We ran r²SCAN on RbGd2H2O2(0001) [#194] and found that its E_surf is 0.25 J/m^2. We ran r²SCAN on W4Pd2C3(0001) [#194] and found that its vacuum work function is 4.02 eV.